Calculated properties

transition-state theory on ωB97M-V//r2SCAN+rVV10 gives the reaction N-H* + HfCl4 → N-HfCl3* + HCl at a full inhibitor layer of butanal (bound by butanal → C4H8O*; 0.9 per nm²) on NH<sub>2</sub>/NH-terminated amorphous Si<sub>3</sub>N<sub>4</sub> (4.3 NH<sub>2</sub>/nm², 4.3 NH/nm²) (1.16 nm² surface unit cell, gas-phase pressure of 10 Pa) (remark: not checked against measurements; from a constrained structure, not a true saddle; its edge-sharing tetrahedra may be unusually reactive; one patch of a glass that a learned potential made; the slab has a lower form; with estimated vibrations) a log10 of the net rate per site in s⁻¹, ignoring competing reactions (150 °C) of 3.5, a log10 of the net rate per site in s⁻¹, ignoring competing reactions (250 °C) of 4.1 and a log10 of the net rate per site in s⁻¹, ignoring competing reactions (350 °C) of 4.1.
transition-state theory on HSE06-D3(BJ)//r2SCAN+rVV10 predicts that the reaction [C4H9O3P]H* + HfI4 → [C4H9O3P]HfI3* + HI at a full inhibitor layer of butylphosphonic acid (bound by BuPO3H2 + OH* → PC4H10O3* + H2O; 3.3 per nm²), less one molecule per cell, on OH-terminated amorphous HfO<sub>2</sub> (6.7 OH nm⁻²) (1.19 nm² surface unit cell, gas-phase pressure of 10 Pa) (remark: not checked against measurements; one patch of a glass that a learned potential made; with estimated vibrations) has a log10 of the net rate per site in s⁻¹, ignoring competing reactions (150 °C) of 0.6, a log10 of the net rate per site in s⁻¹, ignoring competing reactions (250 °C) of 2.9 and a log10 of the net rate per site in s⁻¹, ignoring competing reactions (350 °C) of 3.8.